DFT results

1. GaAs (gallium arsenide), beryllium–vacancy defect pair (Be_{Ga}–V_{As}): DFT-HSE06 (remark: v_As can rearrange into a lower defect) binding energy (positive if they attract) (Fermi level at the valence band's top) 1.06 eV, binding energy (positive if they attract) (Fermi level at mid-gap) 0.56 eV, binding energy (positive if they attract) (between neutral defects) 1.51 eV
2. Ni2W(CN)8 (I4/mcm), (101) surface, ending in C over C (out of CN), N (out of CN) and N, from the bulk band edges: DFT-r2SCAN electron affinity 3.92 eV
3. Hg0.933Ti0.067Se (F-43m), random alloy: r²SCAN+rVV10 mean sizes of spin moments in atomic spheres (Ti) 1.08 μB
4. wurtzite GaN (P63mc), Ge on Ga's site next to Mn on Ga's site: DFT-HSE06 binding energy (positive if they attract) (Ge_Ga(+1) + Mn_Ga(+1) → Ge_Ga–Mn_Ga(+2)) -0.31 eV, binding energy (positive if they attract) (Ge_Ga(+1) + Mn_Ga(0) → Ge_Ga–Mn_Ga(+1)) 0.11 eV, binding energy (positive if they attract) (Ge_Ga(+1) + Mn_Ga(-1) → Ge_Ga–Mn_Ga(0)) 0.53 eV
5. Nd3Ni2Sn7 (Cmmm), (001) surface, ending in NdNi2Sn4 over Nd2Sn3: DFT-r2SCAN work function 4.28 eV
6. (010) monoclinic Bi2Ba2O2Se3 surface (C2/m), Se (out of Bi2Ba2O2Se3) termination above Ba2Bi2O2Se2 (out of Bi2Ba2O2Se3) and Bi2Ba2O2Se3, from the bulk band edges: r²SCAN+rVV10 ionization energy 5.15 eV
7. rhombohedral InScS2 (R-3m), scandium self-interstitial (Sc_{i}), in the growth environment that most promotes this defect: r²SCAN with HSE06 band edges (remark: further charges may be stable) formation energy with Fermi level at valence band top (charge +3) 1.34 eV, formation energy with Fermi level at valence band top (charge +2) 1.64 eV, formation energy with Fermi level at valence band top (charge +1) 1.92 eV
8. (100) orthorhombic In4Pt4Ba3 surface (Immm), In4Pt4Ba3 termination above In4Pt4Ba3: DFT-r2SCAN outer atoms move out from slab middle (In) 0.02 Å
9. (02-3) triclinic Co13Fe2 surface (P-1), Co13Fe2 termination above Co13Fe2: DFT-r2SCAN tensile surface stress averaged over directions 2.7 N/m
10. m-hafnium oxide, carbon–lutetium defect pair (C_{O}–Lu_{Hf}): DFT-HSE06 binding energy (positive if they attract) (Fermi level at mid-gap) 1.07 eV, binding energy (positive if they attract) (Fermi level at the conduction band's bottom) -0.88 eV, binding energy (positive if they attract) (between neutral defects) 3.13 eV
11. (10-10) hexagonal SnCuEr3S7 surface (P63), a half-occupied layer of Cu termination above S: DFT-r2SCAN surface energy 0.59 J/m²
12. orthorhombic Ba2Si (dibarium silicide) (Pnma): r²SCAN with HSE06 band edges p type limit above valence band -0.13 eV, n type limit below conduction band -0.81 eV
13. rhombohedral Ga4CdSb4Se (R3m), selenium monovacancy (V_{Se}), in the growth environment that most promotes this defect: r²SCAN+rVV10 with HSE06 band edges formation energy with Fermi level in mid gap 1.46 eV
14. cubic AlIn3As4 (P-43m), aluminum hopping between interstitial positions, ion charge: 3, path: the easiest: r²SCAN+rVV10 on a learned potential's paths migration barrier 1.22 eV
15. (1-20) triclinic Ge7Si9 surface (P1), Ge3Si5 termination above Ge4Si4, from the bulk band edges: DFT-HSE06 ionization energy 5.18 eV
16. (011) monoclinic K4P2S6·4H2O surface (P21/c), H termination above O: DFT-r2SCAN outer atoms move out from slab middle (H) -0.47 Å
17. (20-1) monoclinic Fe2CoSe4 surface (C2/m), Se termination above Se and Fe: DFT-r2SCAN surface energy 0.06 J/m²
18. cubic FeN (iron mononitride) (F-43m), (331) surface plane, N termination above Fe, from the bulk band edges: DFT-r2SCAN ionization energy 5.15 eV
19. (101) tetragonal Mn5GeB2 surface (I4/mcm), a half-occupied layer of Mn termination above Mn and B: DFT-r2SCAN surface energy 2.10 J/m²
20. chalcopyrite zinc silicon phosphide, phosphorus monovacancy (V_{P}): r²SCAN with HSE06 band edges zero phonon line (electron capture at charge +1) 1.02 eV, relaxation energy (electron capture at charge +1) 0.23 eV, mean phonon energy (electron capture at charge +1) 32 meV, lower bound on the Huang Rhys factor (electron capture at charge +1) 7.2, classical barrier to nonradiative capture (electron capture at charge +1) 0.66 eV, emission peak if radiative (electron capture at charge +1) 0.79 eV
21. Pb0.733Sc0.267Se (Fm-3m), random alloy: DFT-HSE06 (remark: The cell didn't keep the structure that is given, since its atoms moved up to 1.1 Å from their sites and it was strained by 9%, so its values are those of a distorted form) calculated band gap 0.75 eV
22. rhombohedral lanthanum aluminate, silver hopping between interstitial positions, q = +2, unpaired electrons: 1: RPA+ on r²SCAN's orbitals (remark: The program warned of lost_moment; this method missed its lab check) migration barrier (in all three dimensions) 1.87 eV
23. (100) orthorhombic SnHfO4 surface (Cmmm), O termination above HfSnO2, from the bulk band edges: DFT-HSE06 ionization energy 8.66 eV
24. (001) tetragonal Pd2YbSi2 surface (I4/mmm), a half-occupied layer of Si termination above Yb and, on the other side, a half-occupied layer of Si termination above 2 Pd: DFT-r2SCAN mean surface energy 1.52 J/m², mean tensile surface stress averaged over directions 1.0 N/m